Compound; Space group; System; Theory; Remark; Result; measured
Hf3Eu3Sb4; P-31m, trigonal; -; r²SCAN; the magnetic order is undecided; "highest magnetic moment on any atom 6.89 Bohr magnetons; spontaneous magnetization 0.84 T; unsigned degree of spin polarisation at EF 39 %; E(lowest non-FM order) − E(FM) 1 meV per magnetic atom"; -
RuBa3O6; P21/c, monoclinic; -; r²SCAN; -; formation energy from the elements -2.26 eV per atom; -
TiGeO3; R-3, rhombohedral; -; r2SCAN+U+rVV10; -; total magnetic moment per atom 0.00 μB/atom; -
Ta4As3; I-43d; -; r²SCAN; -; total magnetic moment per atom 0.00 μB/atom; -
Bi2Lu2Ba3O11; R-3m, rhombohedral; -; r2SCANh; -; total magnetic moment per atom 0.00 μB/atom; -
FeOF; P-6m2, hexagonal; -; r2SCAN+U; -; volume 12.3 Å³/atom; -
AlMn3As3; C2221, orthorhombic; -; r2SCAN+rVV10; -; "highest magnetic moment on any atom 4.11 Bohr magnetons; spontaneous magnetization 0.00 T; E(lowest non-FM order) − E(FM) -369 meV per magnetic atom"; -
Cu6NiCo2; P-3m1, trigonal; double counting: fixed, bands: pbesol, kelvin: 600; PBEsol+DMFT at 600 K with a fixed double counting, paramagnetic; -; "paramagnetic DMFT band gap 0.0 eV; DMFT mass renormalization 2.20; DMFT Sommerfeld coefficient per mole of formula units 81.4 mJ/(mol K²); largest long-time local moment (z component, paramagnetic DMFT) 0.94 Bohr magnetons; largest instantaneous local magnetic moment along one axis from DMFT 1.64 Bohr magnetons"; -
WRuO4N; C2/m, monoclinic; -; r2SCAN+rVV10; -; total magnetic moment per atom 0.00 μB/atom; -
Bi3InMnSc; R3m, rhombohedral; -; r2SCAN+rVV10; -; total magnetic moment per atom 0.72 μB/atom; -
BeCu3O4; P42/mmc, tetragonal; -; r2SCANh; -; formation energy from the elements -1.34 eV per atom; -
ZrSc3O; Cm, monoclinic; -; r²SCAN; -; "shear modulus μ 49 GPa; Young's modulus (Y) 124 GPa"; -
Rh3V2O10; P42/mnm; -; r²SCAN; -; formation energy from the elements -1.66 eV per atom; -
rock-salt ScSb; -; -; derived from PBEsol and from the RPA on formation and cohesion (on r2SCAN's orbitals); -; shift in formation energy E_f on going from DFT to RPA -0.06 eV per atom; -
Ru2Co; P-3m1, trigonal; -; r²SCAN; -; formation energy from the elements 0.09 eV per atom; -
RbSbO3; P-31c, trigonal; -; r²SCAN; -; total magnetic moment per atom 0.00 μB/atom; -
Cu5Nd4O11; C2/m, monoclinic; -; r²SCAN; -; "density ρ 7.02 g/cm3; energy above the convex hull of competing phases 37 meV atom⁻¹"; -
PdLa2SiO6; Pnma, orthorhombic; -; r²SCAN; -; "density ρ 5.88 g/cm3; energy above the convex hull of competing phases 150 meV atom⁻¹; atomisation energy per atom 6.22 eV per atom"; -
CuPd3Ni4; P4/mmm, tetragonal; -; r²SCAN; -; "density ρ 10.32 g/cm3; atomisation energy per atom 4.35 eV per atom; density of states at the Fermi energy 0.718 per eV per atom"; -
Cu6Pt3Pd; P21/m, monoclinic; -; r2SCAN+DMFT at 600 K with a fixed double counting, paramagnetic; -; "paramagnetic DMFT band gap 0.0 eV; DMFT mass renormalization 1.00"; -
V2ZrO5; Pnma, orthorhombic; -; r2SCAN+U; -; "density ρ 5.50 g/cm3; energy above the convex hull of competing phases 20 meV atom⁻¹"; -
Cr4AlSiS8; P21, monoclinic; -; r2SCAN+U; -; "shear modulus μ 28 GPa; Young's modulus (Y) 72 GPa"; -
CoInO3; R3c; no spin; r2SCAN+U; -; formation energy from the elements -1.46 eV per atom; -
MoCrC2; Pmm2; -; PBEsol; -; "density ρ 7.80 g/cm3; energy above the convex hull of competing phases 94 meV atom⁻¹; density of states at the Fermi energy 0.28 per eV per atom"; -
Y2PtGeRu2O12; P312, trigonal; start: r²SCAN; spin-polarised G0W0@r2SCAN; -; lowest empty d level relative to the conduction band minimum (G0W0 on top of r²SCAN) 0.00 eV; -
pyrite-type PdAs2; -; double counting: fixed, bands: r2scan, kelvin: 600; r2SCAN+DMFT at 600 K with a fixed double counting, paramagnetic; -; "paramagnetic DMFT band gap 0.0 eV; DMFT mass renormalization 1.00; largest long-time local moment (z component, paramagnetic DMFT) 0.00 Bohr magnetons; largest instantaneous local magnetic moment along one axis from DMFT 0.90 Bohr magnetons"; -
MgCu2-type Os2Ce; -; -; r²SCAN; -; "shear modulus μ 24 GPa; Young's modulus (Y) 70 GPa"; -
BiNi3O6; R3; -; r2SCAN+U+rVV10; -; formation energy from the elements -1.07 eV per atom; -
Sb2O3; Fd-3m, cubic; -; r²SCAN; -; "density ρ 5.37 g/cm3; atomisation energy per atom 4.13 eV per atom"; "density 5.5 g/cm³ (senarmontite, specific gravity of mineral); Sb2O3 (phase not stated): cohesive energy 4.0547 eV per atom (0 K)"
CoTeO4; P21/c; -; a test of r2SCAN's magnetic order (no splitting calculated); -; HSE06-calculated average altermagnetic (AM) splitting of opposite-spin bands 0.000 eV; -
Pd5Te4; C2/m, monoclinic; -; r2SCAN+rVV10; -; "density ρ 8.81 g/cm3; energy above the convex hull of competing phases 134 meV atom⁻¹; atomisation energy per atom 3.83 eV per atom; density of states at the Fermi energy 0.45 per eV per atom"; -
BaCs2Si4; P213, cubic; non-spin-polarized; r²SCAN; -; computed minimum vertical gap between the valence and conduction bands 1.77 eV; -